Simulation summary

Within r2SCAN+rVV10 with HSE06 band edges, a film of C222₁ BaNb₂O₆(021) on P-4m2 Ga₂AsP(001) [zincblende (100)] is found to have a valence band offset of the film with respect to the substrate of -4.20 eV and a conduction band offset of the film with respect to the substrate of -1.62 eV.

R-3m Bi(0001) covered by Pm-3m Pd₃Sn(110) was studied in r2SCAN+rVV10, where its interfacial work of separation equals 2.04 J/m², its closest atomic contact across the interface equals 2.78 Å and its junction contact potential equals 0.19 eV.

Within DFT-r2SCAN, CoSi₂(001)/Si(001) interface containing a half-occupied Co plane, with Y substituted for Co (2D concentration of 1.69×10¹⁴ atoms per cm²) (remark: another sort of site lies lower; a lone dopant may differ; an idealized interface; this method failed its lab check) is found to have an electron Schottky barrier height shift, doped minus undoped of -0.52 eV.

Within r2SCAN+rVV10, a film of P-4m2 AlGaAs₂(100) [zincblende (110)] on F-43m BeTe(110) (remark: not checked against measurements) is found to have a valence band offset of the film with respect to the substrate of -0.01 eV and a conduction band offset of the film with respect to the substrate of -0.67 eV.